Calculated properties

Calculations on titanium nickel tin germanide (Ti5NiSnGe) (Amm2) with PET-OMat-S (machine-learned potential) yield a lowest optical phonon at the zone centre (negative if imaginary) of -28.47 cm⁻¹.

With PBE+D3(BJ), we obtain for Sb2GaPAs2 (Imm2) (keeping the In2GaPAs2 lattice) a density of states within about 0.2 eV of the Fermi level of 0.454 states/eV per atom.

Calculations on zinc-blende cadmium sulphide (F-43m) (P = 4 GPa) with PBE0 yield a calculated band gap of 2.8 eV. In the lab, CdS (cubic, F-43m) at ambient pressure shows a band gap of 2.5 eV (direct).

Calculations on tungsten(VI) oxide (Imma) with DFT (r2SCAN) yield a calculated smallest direct gap of 1.023 eV. In experiments on WO3 (P21/c), the smallest direct gap is 3.5 eV (direct optical gap, photoelectrochemical).

With AM05, we obtain for indium aluminum sulfide (InAlS3) (P63/mmc) (+1% uniaxial deformation along [11-20], cell otherwise fixed) a calculated smallest direct gap of 1.102 eV.

With MACE-MPA-0 (machine-learned potential), we obtain for strontium magnesium rhenium sulfide (Sr2MgReS6) (Fm-3m) (I4/mmm symmetry prior to optimization) a volume of 22 Å³/atom.

Calculations on Sn2GePb (P3m1) with DFT (PBEsol) yield a formation energy of 0.2 eV/atom.

Calculations on calcite-type manganese carbonate (-1% equibiaxial strain in (10-10)) with SCAN yield a magnetic moment of 0.0 μB/atom.

Calculations on Ni7CoGe4Si4 (Pm) (+2% (010) biaxial strain, out-of-plane dimension fixed) with DFT-LDA yield a density of states within about 0.4 eV of the Fermi level of 0.336 states/eV per atom.

With DFT (PBEsol), we obtain for yttrium rhodium carbide (YRh3C) (Pm-3m) a lowest optical phonon at the zone centre (negative if imaginary) of 114.1 cm⁻¹.

Calculations on Au2Rh2CSe (P4mm) with DFT (PBEsol) (remark: doubtful) yield a density of states within about 0.2 eV of the Fermi level of 0.383 states/eV per atom.

With DFT (PBEsol), we obtain for chromium tantalate (I41md) (+1.6% equibiaxial strain in (110)) a strain normal to the (110) plane of -2.005 %.

Calculations on indium gallium aluminum nitride (InGaAl2N4) (P-4m2) with DFT (PBE) yield a calculated smallest direct gap of 1.621 eV.

With DFT (PBE), we obtain for NaLiTa2O6 (R3) (remark: without LO-TO splitting) a highest zone-center phonon of 905 cm-1.

Calculations on zinc germanium arsenide (P-4m2) with DFT (PBE) yield a density of 5.091 g/cm³, a mean distance to the nearest neighbour of 2.467 Å, a lattice constant a of 4.044 Å, a lattice constant c of 5.743 Å and a shortest distance from Zn to another atom of 2.454 Å. Experiment gives ZnGeAs2 (I-42d) a density of 5.26 g/cm³ (298 K, pycnometry).

Calculations on CdHg3Se2Te2 (Pm) (-3.6% biaxial strain in the (001) plane) with MACE-MPA-0 (machine-learned potential) yield an energy relative to the unstrained cell of 19.72 meV/atom and a mean in-plane stress, positive in tension of -2.638 GPa.